When the Ag_{Ge} defect in ilmenite-type ZnGeO₃ (1 of 8 replaced) is calculated with r²SCAN+D3(BJ), the net spin magnetization integrated over the cell is 1 μ_B and the maximum local spin moment is 0.386 μ_B.
When Ag₂Au₆InSb (silver gold indium antimonide) (space group #5) is calculated with PET-OMat-S (machine-learned potential), the ΔE_f is -0.06 eV/atom.
When the Sr_{Mg} defect (3-fold site) in low-pressure Mg₃BN₃ (1 of 24 replaced) is calculated with SCAN0, the calculated largest spacing between adjacent energy levels near the Fermi level is 2.120 eV and the calculated energy separation between the highest filled and lowest empty states is 2.120 eV.
When a (10-10)-oriented film of Nb₆CN₂ (slab thickness of about 9 Å, indexed in the ordered cell, Nb atoms nearest the surface replaced with W) is calculated with LDA, the vacuum work function is 4.68 eV.
When Zn2CdHgSe4 (space group I-42m) is calculated with PBEsol+D3 (remark: doubtful: it includes the strain energy of another functional's geometry), the ΔE_f is -0.44 eV/atom.
When SrTe2 (space group Pnma) is calculated with r²SCAN, the calculated largest spacing between adjacent energy levels near the Fermi level is 0.750 eV and the calculated energy separation between the highest filled and lowest empty states is 0.750 eV.
When rutile VO₂ (space group #136) is calculated with rMGGAC (remark: doubtful: the run may have ended in a false, metastable or unconverged electronic or spin state), the average DOS within approximately ±0.4 eV of the Fermi level is 0.511 states/eV per atom, the DOS spin polarization near E_F is 99.92 % and the maximum local spin moment is 1.089 μ_B.
We ran r²SCAN on the (10-10) face of AcOH (space group #166) (7.2 Å thick layer) and found that its EA is 1.61 eV.
When a neutral Ir vacancy (site 2 of 3) in La2Ir4CoAs3 (space group P-4m2) (30-atom cell) is calculated with r²SCAN, the average outward displacement of the defect's nearest neighbors is -0.079 Å and the greatest distance moved by any host atom is 0.095 Å.
We ran rev-vdW-DF2 on a 2D form of GeBiSbTe₄ (space group #12) (layer number N = 1) and found that its hole effective mass (harmonic mean over directions) is 0.461 m0.
When the (110) face of CsCl₂ (cesium chloride) (space group #139) (10.0 Å thick layer) is calculated with GGA-PBEsol, the EA is 3.41 eV.
We ran PET-OMat-S (machine-learned potential) on SiGeN₄ (space group #14) and found that its V/N is 8.1 A^3/atom.
We ran r²SCAN on the (110) face of IrGe (iridium germanide) (space group #62) (9.0 Å thick layer) and found that its surface energy per unit area is 1.89 J/m^2.
When the (110) surface of SrLa2 (space group I4/mmm) (13.2 Å film) is calculated with HSE06, the vacuum work function is 2.63 eV.
When Mn7As2P2 (space group Amm2) is calculated with r²SCAN, the average distance between As and its 8 nearest neighbours is 2.486 Å.
We ran r²SCAN on the Be_{Cu} defect in 3R-LaCuO₂ (25% Be-doped) and found that its cell length a is 3.900 Å, its lattice constant c is 16.24 Å, its average bond length at the dopant site (2 nearest neighbors) is 1.460 Å and its relative variation of the volume per atom is -1.470 %.
When the (100) face of RbBa₂TaO₅ (rubidium barium tantalum oxide) (space group #71) (8.1 Å thick layer) is calculated with r²SCAN, the surface energy per unit area is 0.66 J/m^2.
We ran HISS on the Sn_{Ge} defect (6-fold site) in LaOsGe₃ (lanthanum osmium germanide) (space group #107) (3.7% Sn-doped) and found that its average DOS within approximately ±0.4 eV of the Fermi level is 0.278 states/eV per atom.
We ran TM on a sheet of GeO (space group Pca21) (2 layers) and found that its calculated E_g (direct) is 2.349 eV.
We ran optPBE-vdW on the neutral V_{Ir} defect (4-fold site) in Sr-Ir-In compound SrIr₂In₂ (space group #129) (30-atom cell, μ_i = μ_i(pure element)) (remark: doubtful: it includes the strain energy of another functional's geometry) and found that its ΔE_f is -0.28 eV.
When Zn₄AlIn₃N₄O₄ (space group #1) is calculated with N12-SX (remark: doubtful: it includes the strain energy of another functional's geometry), the enthalpy of mixing ΔH_mix from the Pca21 end members ZnAlNO and ZnInNO is 15.20 meV atom⁻¹.
We ran r²SCAN on RaCrS₂ (radium chromium sulfide) (space group #129) and found that its ΔE_f is -1.62 eV/atom.
When the (10-10) face of CdCo₂F₆ (cadmium cobalt fluoride) (space group #162) (9.0 Å thick layer) is calculated with LDA+U, the maximum local spin moment is 2.752 μ_B.
When the (110) face of Sc-Ti-Ir-Ni compound ScTiIrNi (space group #216) (6.6 Å thick layer) is calculated with r²SCAN+rVV10, the average DOS within approximately ±0.2 eV of the Fermi level is 0.785 states/eV per atom.